Simulation summary

Crystal & Symmetry & Theory & Result \\
\hline
ZnRb₂S₂ & Ibam & PET-OMAD-S (machine-learned potential) & lowest zone-center optical phonon frequency (negative if imaginary) 57.88 cm⁻¹ \\
Co₆LaAs₂ & P4/mmm & PBEsol & formation enthalpy -0.34 eV atom⁻¹ \\